Computed values

formula; space group; case; method; result
W2NiP3; C2/m; (100) surface, 12.1 Å film; DFT-HSE06; near-Fermi-level density of states (DOS, window half-width ≈ 0.2 eV) 0.391 states/eV per atom
tetragonal EuGa4(100) slab; I4/mmm; 8.6 Å thick layer; DFT-PBEsol; surface formation energy 0.82 J m⁻²
tetragonal Hf2ZrCo3(110) slab; P4/mmm; 4.4 Å thick layer; DFT-HSE06; magnetization M 0.14 μB per atom
tetragonal Pt4Ni3Sn(100) slab; I4/mmm; 9.7 Å thick layer; DFT-PBEsol; "near-Fermi-level density of states (DOS, window half-width ≈ 0.2 eV) 1.280 states/eV per atom; spin polarization around the Fermi energy -46.02 %; maximum atom-resolved spin moment 0.713 μ_B"
monoclinic ZrS2I2; C2/m; -; r2SCAN+D3(BJ); theoretical minimum direct band gap 1.601 eV
HfZr2; P6/mmm; neutral Zr-on-Hf antisite, 36-atom cell; DFT-r2SCAN; "mean radial shift ⟨Δr⟩ of the defect's first neighbours (negative if inward) 0.007 Å; max. displacement of host atoms 0.007 Å"
anticotunnite Li2O(001) slab; -; 5.8 Å thick layer; WC; E_vac − E_CBM 1.12 eV
rhombohedral Sc2PBi; R-3m; La_Sc, 1/14 substitution; r2SCAN-L; near-Fermi-level density of states (DOS, window half-width ≈ 0.4 eV) 0.372 states/eV per atom